1. Nb3WS8 (Cm, #8), Sc substitutional on Nb (ScNb) (site 2 of 3), 1 out of 9: LDA density of states within about 0.4 eV of the Fermi level 0.518 states/eV per atom
2. (101)-oriented Fe4CoAl surface (P4/mmm, #123), 10.7 Å slab: r2SCAN density of states within about 0.2 eV of the Fermi level 0.546 states/eV per atom, spin polarisation near the Fermi level -46.63 %, largest spin moment on one atom 3.154 μB
3. Zr3NbN3 (Cmcm), (001) surface, 9.2 Å film: WC density of states within about 0.2 eV of the Fermi level 0.552 states/eV per atom
4. Pb7SnSe3Te5 (P1, #1), neutral vacancy on the Pb sublattice (VPb) (site 6 of 7), 32-atom simulation cell, with respect to the elemental phases: HSE06 (remark: doubtful: it includes the strain energy of another functional's geometry) formation energy 1.67 eV